Simulation summary

| crystal | symmetry | case | theory | remark | result |
|---|---|---|---|---|---|
| IrCoNi2Al4 | I4mm | - | r2SCAN-L | - | computed band gap 0.00 eV |
| AgAu2CuSn2 | Immm | -1% uniaxial deformation along [100] | PET-OMat-S (machine-learned potential) | - | energy relative to the unstrained cell 0.298 meV/atom; uniaxial stress, positive in tension -0.451 GPa |
| InLuN4Sc2 | P2/m | - | GGA-PBEsol | - | bulk modulus 196 GPa |
| As3SbTe6 | P21/m | - | GGA-PBEsol | doubtful: it relaxed to a cell whose proportions differ from the given one's by over 8% | hole mass (harmonic mean over directions) 0.304 m_e |
| silicon monoselenide | C2/m | - | r2SCAN+rVV10 | - | density of states within about 0.2 eV of the Fermi level 0.034 states/eV per atom |
| C10H5F5Fe | P21/m | - | r2SCAN+rVV10 | - | computed smallest direct gap 3.125 eV |
| Mg2Pb2SSe3 | P4mm | pressurized to 4.5 GPa | GLLB-SC | - | hole mass (harmonic mean over directions) 0.303 m_e |
| CrTa11 | Cmmm | ε_biax = +1.6% in the (100) plane, all other strains zero | r²SCAN | - | density of states within about 0.4 eV of the Fermi level 1.231 states/eV per atom; energy relative to the unstrained cell 12.03 meV/atom; mean in-plane stress, positive in tension 6.609 GPa |